Calculated properties

With r²SCAN, we obtain for MnSnNi6 (Fm-3m, cubic) a Poisson's ratio (Hill) of 0.296, a polycrystalline P-wave velocity of 5.686 km/s, a S-wave velocity of the polycrystalline material of 3.062 km/s and a Debye temperature ΘD from the average sound velocity of 445.0 K.
Calculations on Y3UBi4 (Pm-3m, cubic) with r²SCAN yield a Poisson's ratio (Hill) of 0.246, a polycrystalline P-wave velocity of 3.454 km/s, a S-wave velocity of the polycrystalline material of 2.004 km/s and a Debye temperature ΘD from the average sound velocity of 207.9 K.
Calculations on VIrAl2 (Fm-3m, cubic) with PBEsol yield a Poisson's ratio (Hill) of 0.276, a polycrystalline P-wave velocity of 5.958 km/s, a S-wave velocity of the polycrystalline material of 3.312 km/s and a Debye temperature ΘD from the average sound velocity of 457.8 K.
With r²SCAN, we obtain for Fe3Pt6Mn2Ni (C2/m, monoclinic) (remark: not the ground state) a Poisson's ratio (Hill) of 0.321, a polycrystalline P-wave velocity of 4.634 km/s, a S-wave velocity of the polycrystalline material of 2.379 km/s and a Debye temperature ΘD from the average sound velocity of 327.5 K.
Calculations on ZrRuRhGa (F-43m, cubic) with PBEsol yield a Poisson's ratio (Hill) of 0.304, a polycrystalline P-wave velocity of 5.798 km/s, a S-wave velocity of the polycrystalline material of 3.078 km/s and a Debye temperature ΘD from the average sound velocity of 414.3 K.
With r²SCAN, we obtain for La3UAs4 (Pm-3m, cubic) a Poisson's ratio (Hill) of 0.233, a polycrystalline P-wave velocity of 4.342 km/s, a S-wave velocity of the polycrystalline material of 2.562 km/s and a Debye temperature ΘD from the average sound velocity of 275.4 K.
Calculations on Ti3Pt (Pm-3n) with HSE03 yield a Poisson's ratio (Hill) of 0.366, a polycrystalline P-wave velocity of 5.210 km/s, a S-wave velocity of the polycrystalline material of 2.396 km/s and a Debye temperature ΘD from the average sound velocity of 320.6 K.
With vdW-DF, we obtain for cubic perovskite PbGeO3 a Poisson's ratio (Hill) of 0.212, a polycrystalline P-wave velocity of 5.270 km/s, a S-wave velocity of the polycrystalline material of 3.186 km/s and a Debye temperature ΘD from the average sound velocity of 449.8 K.
Calculations on LaRh4Hg (F-43m, cubic) with MACE-MPA-0 (machine-learned potential) yield a Poisson's ratio (Hill) of 0.371, a polycrystalline P-wave velocity of 3.973 km/s, a S-wave velocity of the polycrystalline material of 1.800 km/s and a Debye temperature ΘD from the average sound velocity of 228.2 K.
With HSE06, we obtain for Ba3AlO (Pm-3m, cubic) a Poisson's ratio (Hill) of 0.309, a polycrystalline P-wave velocity of 3.412 km/s, a S-wave velocity of the polycrystalline material of 1.792 km/s and a Debye temperature ΘD from the average sound velocity of 186.5 K.
With PBEsol, we obtain for Ti3Zn2O (P4132) a Poisson's ratio (Hill) of 0.244.
Calculations on VCrIrSi (F-43m, cubic) with PBEsol yield a Poisson's ratio (Hill) of 0.352.
With r²SCAN, we obtain for fluorite-type CoSi2 a Poisson's ratio (Hill) of 0.311, a polycrystalline P-wave velocity of 7.860 km/s, a S-wave velocity of the polycrystalline material of 4.117 km/s and a Debye temperature ΘD from the average sound velocity of 590.8 K. Experimentally, it has a Debye temperature of 510 K.
Calculations on WNi3 (Pm-3n, cubic) with SG4 yield a Poisson's ratio (Hill) of 0.398.
With r²SCAN, we obtain for Am2AsP (P4/mmm) a Poisson's ratio (Hill) of 0.221, a polycrystalline P-wave velocity of 3.577 km/s, a S-wave velocity of the polycrystalline material of 2.141 km/s and a Debye temperature ΘD from the average sound velocity of 240.2 K.
Calculations on Rb2ReBr6 (Fm-3m) with r²SCAN (remark: not the ground state) yield a Poisson's ratio (Hill) of 0.268, a polycrystalline P-wave velocity of 2.267 km/s, a S-wave velocity of the polycrystalline material of 1.276 km/s and a Debye temperature ΘD from the average sound velocity of 131.9 K.